GGA-PBEsol gives wurtzite Al0.75Sc0.25N with 8.33% B on the cation sublattice (film orientation (0001), -2% biaxial strain, Al32Sc12B4N48 simulation cell, one quasi-random structure) (remark: not checked against measurements) a cell parameter a of 3.147 angstrom and a c-axis lattice parameter of 5.051 angstrom. ωB97M(2)//PBE0-D3(BJ) predicts that the gas-phase reaction Zr(NMe2)2(OH)2 → Zr(NMe2)(OH)2 + NMe2 (remark: not checked against measurements) has a bond-breaking enthalpy at 298 K of 355.4 kJ/mol. r2SCAN+rVV10 gives a free-standing (110) film of 12 cation layers cut from zinc blende (F-43m) AlN (clean slab, indexed to a 4.4 × 4.4 × 4.4 Å bulk cell) (remark: not checked against measurements) an average Bader charge on the cations of cation plane 1, counting inwards from the surface (mean of the two sides) of 2.35 e, an average Bader charge on the cations of cation plane 2, counting inwards from the surface (mean of the two sides) of 2.41 e, an average Bader charge on the cations of cation plane 3, counting inwards from the surface (mean of the two sides) of 2.40 e, an average Bader charge on the cations of cation plane 4, counting inwards from the surface (mean of the two sides) of 2.41 e, an average Bader charge on the cations of cation plane 5, counting inwards from the surface (mean of the two sides) of 2.41 e and an average Bader charge on the cations of cation plane 6, counting inwards from the surface (mean of the two sides) of 2.41 e. rev-vdW-DF2 predicts that an adlayer of N(CH3)2 on Si-terminated IrSi(011) (axes b < a < c) (periodic surface cell of 1.57 square nanometres) (remark: not checked against measurements) has a ΔE_f per adsorbate at θ = 4.4 nm⁻² (ref. CH4(g), NH3(g), H2(g)) of 0.84 eV and a ΔE_f per adsorbate at θ = 5.1 nm⁻² (ref. CH4(g), NH3(g), H2(g)) of 0.92 eV. r2SCAN+rVV10 predicts that Si2Cl6 adsorbed at the fluorinated (-111) face of monoclinic ZrO2, 18.0 F per square nanometre (intact molecule, surface coverage 0.75 nm^-2) (remark: the surface is metastable, as it has a lower form) has a d_min(Cl_ads···Zr_surf), nonbonded of 3.75 angstrom, a largest change in Si-Cl bond length on adsorption of 0.021 angstrom and a maximum change in Si–Si bond length upon adsorption of 0.008 angstrom. r2SCAN+rVV10 gives wurtzite Al0.67Sc0.33N with 16.7% Y on the cation sublattice (film orientation (0001), +1% biaxial strain, Al24Sc16Y8N48 simulation cell, one quasi-random structure) (remark: not checked against measurements) a cell parameter a of 3.438 angstrom and a c-axis lattice parameter of 4.928 angstrom. binary-encounter-Bethe (BEB) theory on Hartree-Fock orbitals with an ωB97M-V threshold predicts that gaseous NbCl5(AsH3) (name: (arsine)pentachloroniobium) (remark: not checked against measurements; Hartree-Fock's electronic state may differ from DFT's) has a maximum total EI cross section of 23.2 Å² and a position of the maximum in the electron ionisation cross-section of 70 eV. ωB97M-V/C-PCM//B3LYP-D4 predicts that the aqueous cleavage of the Si-O bond of SiH(OH)2-OSiH3 (a cluster model of hydrogen silsesquioxane) by water (helped by H3PO4) (extra explicit waters: 3, etchant: 1 M, mechanism: associative) (remark: this method missed its lab check) has a largest free energy barrier at 25 °C measured from the reactants or any preceding minimum of 83.8 kJ/mol and a decadic logarithm of the Eyring–Polanyi rate per bond in s⁻¹ at 25 °C with etchant at 1 mol dm⁻³ of -1.9. HSE predicts that interstitial C in C (Fd-3m) (charge -1, spin 1/2, about C2v symmetry, nucleus: C with 3 C at 1.30 to 1.41 Å, part of the defect and with the most spin) has a ¹³C hyperfine tensor eigenvalue with the smallest absolute value of 4.48 MHz, an intermediate-magnitude principal value of the ¹³C hyperfine tensor of 6.02 MHz, a largest-magnitude principal value of the ¹³C hyperfine tensor of 239 MHz and a core-polarization contribution to the ¹³C isotropic hyperfine coupling constant of -92.3 MHz. scalar-relativistic Hartree-Fock predicts that an isolated Ar⁰–Re⁰ atom pair (lowest-energy state found, with respect to the isolated atoms) (remark: not checked against measurements; lacks spin-orbit coupling, which matters here) has an interatomic potential at 1.6 Å of 16.05 eV, an interatomic potential at 1.8 Å of 8.220 eV, an interatomic potential at 2 Å of 4.497 eV, an interatomic potential at 2.2 Å of 2.658 eV, an interatomic potential at 2.4 Å of 1.671 eV and an interatomic potential at 2.6 Å of 1.084 eV. r²SCAN predicts that an O atom (bonded to 2 Ga and 1 Zn at 1.79 to 2.05 Å) in amorphous Ga-Zn-O with Ga:Zn = 2:1 (pristine, quenched model 2) (remark: such values missed their lab check; a learned potential made the glass) has a C_Q (e²qQ/h) of ¹⁷O of 4.97 MHz and an EFG asymmetry parameter η of 0.58. RPBE//rev-vdW-DF2 predicts that the reaction CH2CH(CH2)O* → CH2CH(CH)O* + H* on Mo(111) has an activation energy from the adsorbed reactant of 1.02 eV. BEEF-vdW on rev-vdW-DF2 geometries gives an ordered monolayer of the sulfonic acid C18H38O3S (R-SO3H → RSO3* + H*, R = octadecyl, H* on a surface anion) on bare m-HfO2(-111) surface (molecular coverage 4.58 nm⁻², 2 per periodic cell) (remark: not checked against measurements) a monolayer formation energy per molecule from the uncoated substrate and the vapor (negative values favorable) of -2.66 eV. LDA predicts that rutile-phase TiO2 containing 2 Y and 1 Mo in place of Ti atoms per 8 formula units (Imm2 symmetry, lowest in energy of the configurations tested, relaxed at zero stress, axes as in ideal rutile (a ≤ b)) (remark: not checked against measurements) has a lattice parameter along the a axis of 4.706 angstrom, a b of 4.706 angstrom, a c-axis lattice constant of 3.132 angstrom, a volume per f.u. of 34.59 Å3 and a largest cell-angle deviation Δθ_max from 90° of 4.4 deg. HSE06-D3(BJ)//r2SCAN+rVV10 with a ωB97M-V cluster correction gives the etch step (*O)2SiF2 + CH2F2(g) → (*O)SiF3 + *OCH2F (CH2F2 breaking the Si-O back bond) on α-quartz SiO2(0001) slab at a geminal hydroxyl coverage of 9.7 OH/nm² (lateral cell size: 1.44 nm²) (remark: r2SCAN+rVV10 missed its lab check on barriers; a lower path may exist) an energy barrier from the adsorbed reactants to the transition state of 3.25 eV, a ΔE‡ measured from the separated reactants of 2.93 eV and a reverse barrier height of 1.47 eV. PBE0-D3(BJ) on r2SCAN+rVV10 geometries gives one Cl2 molecule in glassy phosphosilicate network of composition Si32P4O74 with 0.125 P atoms per Si (remark: not checked against measurements; the glass is a bond-switching model) an energy of solution at the energetically preferred site (w.r.t. the free gas, negative means bound, median of 5 model cells) of -0.38 eV. r2SCAN ΔSCF on r2SCAN+rVV10 geometries predicts that amorphous Si2N2O with 1.7 NH2, 3.4 OH and 3.4 NH per nm² (remark: its lab check passed, but had no case like this; one small patch, and a learned potential made the glass; the surface is metastable, as it has a lower form) has an interior Si 2p3/2 BE (depth ≈ 5 Å, vs. E_vac, one-point calibration to experiment) of 106.66 eV, an interior N 1s BE (depth ≈ 5 Å, vs. E_vac, one-point calibration to experiment) of 402.20 eV and an interior O 1s BE (depth ≈ 5 Å, vs. E_vac, one-point calibration to experiment) of 536.35 eV. r²SCAN gives a missing Ga atom next to S at the N position in wurtzite GaN (net charge -2 e) a mean Bader charge on 2 Ga atoms at 3.8 Å from the defect centre of 1.61 e. r2SCAN+rVV10 predicts that one CO molecule in amorphous SiOCN with 11% H (modelled as Si40O40N18C10H14) (at one cell's lowest site, centred 2.73 Å from the nearest atom of the undisturbed glass, closest contact O to H 2.47 Å, at rest) (remark: the glass is a bond-switching model; for the intact gas, which may also react with the glass) has a highest harmonic eigenfrequency of the guest with the glass immobilised of 2170 cm⁻¹, a 2nd highest guest harmonic frequency in the frozen-host approximation of 160 cm⁻¹, a 3rd largest harmonic wavenumber of the guest species with the host immobilized of 100 cm⁻¹, a 4th highest harmonic eigenfrequency of the guest with the glass immobilised of 90 cm⁻¹, a 5th highest harmonic eigenfrequency of the guest with the glass immobilised of 70 cm⁻¹ and a 6th highest harmonic eigenfrequency of the guest with the glass immobilised of 50 cm⁻¹. a collision-limit estimate on ωB97M(2)//PBE0-D3(BJ) predicts that the gas-phase reaction ScCl2(OH) → ScCl2 + OH (remark: not checked against measurements) has a log10(k∞,max/s⁻¹) at 200 °C of -41.9, a log10(k∞,max/s⁻¹) at 300 °C of -31.6 and a log10(k∞,max/s⁻¹) at 400 °C of -24.4. ωB97M-V//ωB97X-D3(BJ) gives the gas-phase dissociation Ni(CO)(CNMe)⁻ → Ni(CNMe)⁻ + CO (CNMe: methyl isocyanide) (remark: not checked against measurements; the double hybrid and the other functionals disagree; spin-contaminated) a 0 K dissociation energy of 2.19 eV. GGA-PBEsol predicts that a Zn interstitial defect in beta-Si3N4 (P63/m) (net charge +2 e) (remark: rough, as an atom is too loosely held to be harmonic) has a k_stretch(Zn–N) for the 3 nearest N atoms of 1.0 eV/Å². r2SCAN+rVV10 gives a 180° ferroelectric domain wall lying in the (11-20) plane of wurtzite BN (armchair IDB) (remark: not checked against measurements) an areal energy density of the domain wall of 953.3 mJ/m², an energy barrier for domain-wall motion by one step, per unit area of 966.4 mJ/m², a lattice depinning field of the domain wall moving as a whole, 0 K of 61 MV/cm and a polarisation change across the domain wall of 426.3 μC cm⁻². optB88-vdW//rev-vdW-DF2 predicts that *NH2 → *NH + *H over Rh(111) (remark: the same calculation in rev-vdW-DF2 missed its lab check) has an activation energy from the adsorbed reactant of 0.98 eV.